First-principles data

orthorhombic Rh$_2$Ti (Pnma) by r²SCAN => density 9.86 g/cm^3, signed distance to the hull of all other phases (positive above) -3 meV/atom, cohesive energy 5.97 eV atom⁻¹, density of states at the Fermi level 0.46 per eV per atom
mariinskite (beryllium chromite) by r²SCAN+U => density 4.63 g/cm^3, signed distance to the hull of all other phases (positive above) -15 meV/atom [experimental value: density = 4420 kg/m³]
monoclinic PtZn$_{15}$O$_{16}$ (Cm) by r²SCAN => density 6.20 g/cm^3, signed distance to the hull of all other phases (positive above) 97 meV/atom, cohesive energy 3.76 eV atom⁻¹
tetragonal SnHgCuAgS$_4$ (I$\bar{4}$) by r²SCAN => density 5.60 g/cm^3, signed distance to the hull of all other phases (positive above) 3 meV/atom, cohesive energy 3.12 eV atom⁻¹